First-principles data

Q: What does BLYP give for Sc3Au2Zn4 in C2/m, No. 12 (remark: doubtful: it includes the strain energy of another functional's geometry)?
A: The formation energy is -0.54 eV/atom.

Task: estimate the PBEsol result for Cu2InGaS4 in I-42m.
Answer: formation energy -0.57 eV/atom

Q: What does rVV10 give for a two-dimensional (2D) nanosheet of PtTeCl2 in P-1, No. 2 (1 layer thick)?
A: The formation energy is -0.52 eV/atom.

Task: estimate the SOGGA result for SrCuSeF in P4/nmm (remark: doubtful: it includes the strain energy of another functional's geometry).
Answer: formation energy -2.02 eV/atom

Task: estimate the r2SCAN result for ScRhAu2 in I-4m2, No. 119.
Answer: formation energy -0.68 eV/atom

Task: estimate the PBEsol result for Sc3Hf2ZrRu3Ir3 in Imm2, No. 44.
Answer: formation energy -0.86 eV/atom

Task: estimate the r2SCAN+D3(BJ) result for ordered InTe0.125S0.25Se0.625 in Pm, No. 6.
Answer: formation energy -0.66 eV/atom

Q: What does PBEsol give for TiTa2Mo in Immm, No. 71?
A: The formation energy is -0.07 eV/atom.